Computed values

With an optimally tuned hybrid with spin-orbit coupling, we obtain for Tl2CdO2 [No. 166] a calculated electronic band gap of 1.09 eV.